La2CuO4 (Cmce), Sc substituting for La, 1 in 8 by DFT-r2SCAN => density of states within about 0.4 eV of the Fermi energy 0.152 states/eV per atom
Mg6PtIn2 (P31m), substitutional Ag impurity at the In site, site fraction 1/12 by DFT-PBEsol => density of states within about 0.4 eV of the Fermi energy 0.353 states/eV per atom
Ta2TiNb3Mo10 (Amm2) by DFT-PBEsol => density of states within about 0.4 eV of the Fermi energy 0.653 states/eV per atom, VRH shear modulus G 97.50 GPa, E_Hill 257.9 GPa, highest Γ-point phonon frequency of the simulation cell 283.6 cm⁻¹, alloy formation enthalpy from the I4/mmm parent compounds TaNb2Mo5 and TaTi2Mo5 -6.044 meV per atom, ν_VRH 0.323
SrPdZnGe2 (I-4m2), substitutional In impurity at the Pd site, site fraction 1/5 by DFT-HSE06 => density of states within about 0.4 eV of the Fermi energy 0.238 states/eV per atom
CaLaPd5As2 (P4/mmm), neutral Pd self-interstitial, 36-site supercell by OFR2 => density of states within about 0.4 eV of the Fermi energy 0.382 states/eV per atom
Sr2MgPt2Sn3 (Cm) by HSE12s => density of states within about 0.4 eV of the Fermi energy 0.330 states/eV per atom
Ca2Pt3Zn (R-3m), neutral H at an interstitial site, 24-site supercell by r²SCAN+SOC => density of states within about 0.4 eV of the Fermi energy 0.336 states/eV per atom
MoN (P63/mmc), substitutional Pb impurity at the Mo site (site 2 of 2), site fraction 1/16 by DFT-r2SCAN => density of states within about 0.4 eV of the Fermi energy 0.440 states/eV per atom